First-principles data

Sr2Ca2Zn2P2BiSb [Cm] by CAM-B3LYP+SOC => average volume per atom 27.4 Å3/atom
In2B3N5 [I-4m2], at a pressure of 2 GPa by r²SCAN (remark: without LO-TO splitting) => highest-frequency Γ mode without LO–TO splitting 1050 cm⁻¹
TaNbAs2O10 [Amm2] by HISS (remark: doubtful) => electron effective mass 2.23 m₀
CaMgTe2 [R-3m], -1.2% biaxial strain in the (0001) plane by ωB97X => theoretical direct gap E_g,dir 7.566 eV
V2Ta [Cmcm] by r²SCAN (remark: without LO-TO splitting) => highest-frequency Γ mode without LO–TO splitting 258 cm⁻¹
In2Ga2AlAs5 [R3m], on the lattice of In2Ga2AlP5 by LDA => theoretical bandgap 0.39 eV
La3EuPo4 [Pm-3m] by PBEsol (remark: doubtful) => average volume per atom 35.0 Å3/atom
CuAgBaSi [R3m] by r²SCAN => resistivity–mean free path product in the basal plane 14.73 10⁻¹⁶ Ω m², ρ_0λ along c 38.10 10⁻¹⁶ Ω m²
Nb2O5 [Pmmn] by r2SCAN+D3(BJ) => lowest Γ-point phonon frequency excluding acoustic modes (imaginary reported as negative) 38.46 cm⁻¹
AlTl4Ir4B [C2/m] by PET-OMAD-S (machine-learned potential) => G_H 44.18 GPa, polycrystalline Young's modulus (Hill) 119.7 GPa, Voigt-Reuss-Hill Poisson ratio ν_VRH 0.355, longitudinal sound speed in the polycrystalline material 3.553 km/s, polycrystalline shear wave velocity 1.685 km/s, Debye temperature from elastic constants 218.1 K
TiNbZn2 [P4/mmm] by PBEsol => incompressibility 142 GPa
Ga3In2BSb6 [Pmm2] by BEEF-vdW => electronic density of states near the Fermi level (within about 0.4 eV) 0.089 states/eV per atom
CdZn3S3Te [P3m1], at 2 GPa by Stillinger-Weber (force field) (remark: without LO-TO splitting) => highest-frequency Γ mode without LO–TO splitting 454 cm⁻¹
Al4CdSb4S [R3m] by r²SCAN => average volume per atom 28.7 Å3/atom
HfRbCsCl2I4 [Cm] by PBEsol => highest Γ-point phonon frequency of the simulation cell 291.0 cm⁻¹, energy of mixing ΔE_mix (reference states: Rb2HfCl2I4 and Cs2HfCl2I4, both in space group C2/m) 1.092 meV atom⁻¹
ZnMnIn2F6 [Fm-3m] by PBEsol => average volume per atom 14.4 Å3/atom
TaV7W2Cr2 [I4mm] by rVV10 => theoretical bandgap 0.00 eV
BiLi6KO6 [R-3m] by AM05 => theoretical direct gap E_g,dir 1.312 eV
Pt6SiGe3 [C2/m], +0.8% uniaxial strain along [100] by HSE06 => average volume per atom 15.7 Å3/atom
Pd4SnBi [F-43m], on the lattice of Ag4SnBi by HSE06 => electronic density of states near the Fermi level (within about 0.2 eV) 0.930 states/eV per atom
Mg2SeTe [I-42d], +1.5% (100) biaxial strain by PET-OMat-S (machine-learned potential) => average volume per atom 30.8 Å3/atom
AlCuNiTi [P-6m2] by PBEsol => formation enthalpy -0.43 eV/atom
VTiN [P4/mmm] by PET-OMat-S (machine-learned potential) => C44 65.81 GPa, Voigt-Reuss-Hill Poisson ratio ν_VRH 0.316, longitudinal sound speed in the polycrystalline material 7.817 km/s, polycrystalline shear wave velocity 4.051 km/s, Debye temperature from elastic constants 596.8 K
NaLaTi2O6 [R3] by SevenNet-l3i5 (machine-learned potential) => lowest Γ-point phonon frequency excluding acoustic modes (imaginary reported as negative) 53.86 cm⁻¹